Within PBEsol, Ni2UAs2 (P4/nmm, #129) is found to have a magnetic moment of 0.44 μB per atom. Se substituting for I (next to 2 Ga, 3 K and 1 Na) in K2NaGaI4 (P2/m) (25% Se) was studied in HSE06, where its calculated gap between the highest occupied and lowest unoccupied levels equals 0.000 eV. S substituting for Sb in InAl3P2Sb2 (Cmm2) (12.5% S) was studied in HSE06, where its calculated largest energy gap near the Fermi level equals 0.459 eV and its calculated gap between the highest occupied and lowest unoccupied levels equals 0.000 eV. Within HSE06, GaFeCsF6 (P312, #149) is found to have a calculated band-gap energy of 3.56 eV. HgAg2GeSe3Te (Cm, #8) was studied in LDA, where its calculated band-gap energy equals 0.00 eV. InCa3N3(0001) (P6_3/m, #176) (film thickness 7.5 Å) was studied in HISS+SOC, where its ionization potential (IP) equals 4.69 eV. A neutral sulfur vacancy defect (site 5 of 8) in a sheet of Sn2NbHfS8 (supercell of 36 atoms) was studied in PBEsol, where its work function Φ equals 5.51 eV. Within SOGGA, zinc on a lattice site in manganese (Fm-3m, #225) (1/27 substitution) (remark: doubtful: it includes the strain energy of another functional's geometry) is found to have a substitution energy E_sub of 0.39 eV. Within B1WC, ZrBi3AgNa2S8 (C2/m, #12) is found to have a calculated band-gap energy of 1.82 eV. InAuSc(11-20) (P-6m2, #187) (film thickness 11.6 Å) was studied in HISS (remark: doubtful: it includes the strain energy of another functional's geometry), where its surface energy γ equals 1.30 J m⁻². A (110) film of TiRhAs (about 8 Å thick (on the ordered crystal's own axes), with Bi for the outermost As) was studied in r2SCAN, where its near-Fermi-level density of states (DOS, window half-width ≈ 0.2 eV) equals 0.377 states/eV per atom. Within r2SCAN, a neutral copper vacancy defect (10-fold site) in Cu12Sr (C2/m, #12) (supercell of 26 atoms) is found to have a near-Fermi-level density of states (DOS, window half-width ≈ 0.4 eV) of 0.315 states/eV per atom. Within BLYP, CoNiAu2Sn8 (I4/mmm) is found to have a ΔE_f of 0.01 eV/atom. Pd5Ti2Zr (Imm2, #44) was studied in r2SCAN, where its V/N equals 16.1 A^3/atom. A neutral magnesium vacancy defect (site 1 of 3) in BiRh6Mg5 (C2/m, #12) (36-atom simulation cell, with respect to the elemental phases) was studied in PET-MAD-S 1.6 (machine-learned potential), where its E_f equals 2.89 eV. MgSr2S2I2 (I4/mmm, #139) was studied in N12, where its elastic Debye temperature θ_D equals 232.2 K.